Task: estimate the HSE06 result for a neutral yttrium monovacancy in yttrium(III) nitride (space group P6_3/mmc) (48-atom supercell).
Answer: largest atomic spin magnetic moment 0.153 Bohr magnetons

Experimentally, NaCrSe2 (R-3m) has an ordered moment of 2.3 μB (for Cr, neutron diffraction).
Task: estimate the LDA result for NaCrSe2 (space group R-3m).
Answer: largest atomic spin magnetic moment 2.878 Bohr magnetons